{"compound": "the reaction Ir(C2H4)2(Cp)* → Ir(cyclo[CCHCHCHCH])(C2H4)2* + H* on Ir(211)", "method": "optB88-vdW//rev-vdW-DF2", "remark": "the same calculation in rev-vdW-DF2 missed its lab check; an adsorbate's ring lies on the surface, and has nearly left its metal; the barrier may be far too high, as the path may not begin at the reactant's lowest pose; it probably has a faster way to split", "transition-state energy relative to the adsorbed reactant [eV]": 1.23}
{"compound": "reaction CH3OH* → CH3* + OH* on Rh(111) precovered with 1.9 (Cp) per nm²", "system": "1.57 nm² cell", "method": "RPBE//rev-vdW-DF2", "remark": "a lower path, on which other bonds change too, may exist", "transition-state energy relative to the adsorbed reactant [eV]": 2.32, "transition-state energy relative to the separately adsorbed products [eV]": 2.16, "TS energy vs. gas-phase reactant [eV]": 2.32}
{"compound": "reaction Ru(cymene)(chd)* → Ru(cymene)* + chd* on Ru(0001) precovered with 7.5 O per nm²", "system": "1.59 nm² cell, chd: 1,3-cyclohexadiene, cymene: p-cymene", "method": "rev-vdW-DF2", "remark": "this method missed its lab check on clean surfaces' barriers; includes a transfer of charge that depends on the cell, and is probably overstated; the path may rise further; only an estimate, as no saddle converged", "transition-state energy relative to the adsorbed reactant [eV]": 0.94}